First-principles data

Crystal	Case	Functional	Remark	Bond length Ru-H [Å]	Bond length Ru-O [Å]	Shortest bond length Ru-Ru [Å]	Longest bond length Ru-Ru [Å]	Bond length Ru-C (to the adsorbate) [Å]
(2×2)-O/Ru(0001) (0.25 ML, hcp hollow)	surface Ru atom (bonded to H, O and 9 Ru, and to C of the adsorbate; 1.0 Å below the adsorbate-free surface's top heavy atom) beside the adsorbed product of the step RuCp2 → C10H9Ru* + H* (RuCp2 dissociates at a C-H bond of a ring), 0.99 nm⁻² coverage	r2SCAN+rVV10	the product may have lower forms	1.84	2.06	2.59	2.85	2.07